Simulation summary

Mo2TcB2 [P4/mbm], (111) surface by DFT-r2SCAN -> work function 4.89 eV
(311)-oriented Hf2MnIr surface [#225], without spin polarization by DFT-r2SCAN -> work function 3.73 eV
(112)-oriented W2B surface [#140] by DFT-PBEsol -> work function 4.33 eV
(110)-oriented Fe6CoPt surface [#200] by DFT-r2SCAN -> work function 4.02 eV